| Formula | Space group | System | Theory | Remark | Result |
|---|---|---|---|---|---|
| cubic boron arsenide | F-43m, #216 | B-site Ga, neutral, 1e20 defects/cm³ | HSE06 (partly with r2SCAN force constants) + T-matrix and Boltzmann transport | the same calculation in r2SCAN missed its lab check | mean phonon-defect scattering rate from the mass change alone (1.5 THz) 0.15 ns⁻¹; mean phonon-defect scattering rate from the mass change alone (2 THz) 0.55 ns⁻¹; mean phonon-defect scattering rate from the mass change alone (3 THz) 4.6 ns⁻¹; mean phonon-defect scattering rate from the mass change alone (4 THz) 35 ns⁻¹; mean phonon-defect scattering rate from the mass change alone (6 THz) 24 ns⁻¹; mean phonon-defect scattering rate from the mass change alone (8 THz) 13 ns⁻¹ |
| zinc-blende Ge0.5Si0.5 | F-43m, #216 | ordered model | r2SCAN | - | lattice constant a 5.553 Å |
| layered hexagonal ZnO co-doped with 4.17 cat% Na and 4.17 cat% Sc, held flat | - | stress-free, one quasi-random Zn44Na2Sc2O48 cell | r2SCAN | not checked against measurements | energy relative to the wurtzite phase 89.9 meV per formula unit |
| 4H-silicon carbide | P6_3mc, #186 | complex of C-site O and a F interstitial, 4H polytype, charge 0, spin 1/2, on the quasi-cubic site of C, about Cs symmetry, nucleus: O with 2 Si at 1.63 Å, part of the defect, 2.94 Å from the atom with the most spin | r2SCAN on HSE06 geometries | in a test radical the isotropic part was over 25% off the all-electron value | isotropic ¹⁷O hyperfine coupling a -28.0 MHz; axial ¹⁷O hyperfine coupling b (A∥ = a + 2b) -0.46 MHz |
| gas-phase reaction TaCl(OiPr)4 → TaCl(OiPr)3 + OiPr | - | - | PBE0-D3(BJ) | not checked against measurements | bond dissociation enthalpy at 298 K 422.7 kJ/mol; reaction entropy at 298 K and 1 bar 197 J/(mol K) |
| tungsten (W) | Im-3m, #229 | Zn_W at the 1/2⟨111⟩ edge dislocation, Burgers vector 1/2⟨111⟩, line along ⟨112⟩, glide plane (110), one defect per 7.7 Å of line | PBEsol | - | distance from Zn to its nearest atom (in the bulk) 2.75 Å; Löwdin charge of Zn (in the bulk) 1.11 e |
| amorphous mixed oxide of indium, gallium and zinc in the atomic proportions 1:2:1 | - | Ga atom (neighbours O at 1.82, 1.87, 1.89 and 1.89 Å; nearest metal Zn at 2.79 Å; 3.69 Å from the defect) at interstitial H (charge 0; as H on metal; nearest metals Zn at 1.6 Å, Ga at 2.6 Å, Zn at 3.2 Å, Ga at 3.4 Å and In at 3.4 Å) | HSE06 on r2SCAN geometries | a learned potential made the glass; the structure isn't a minimum in HSE06; this method's Ga and In couplings were 30 to 70% too small in two measured radicals; the isotropic part lacks core polarization; this form is never the stable one in HSE06 | isotropic ⁶⁹Ga hyperfine coupling -33.2 MHz; principal ⁶⁹Ga hyperfine value (smallest in size) -30.2 MHz; principal ⁶⁹Ga hyperfine value (middle in size) -33.9 MHz; principal ⁶⁹Ga hyperfine value (largest in size) -35.5 MHz |
| an isolated pair of neutral Ge and In atoms | - | lowest electronic state found, relative to the separate atoms | scalar-relativistic r2SCAN | not checked against measurements | interaction energy (0.8 Å apart) 458.2 eV; interaction energy (0.9 Å apart) 284.5 eV; interaction energy (1 Å apart) 175.3 eV; interaction energy (1.1 Å apart) 108.8 eV; interaction energy (1.2 Å apart) 68.40 eV; interaction energy (1.3 Å apart) 43.56 eV |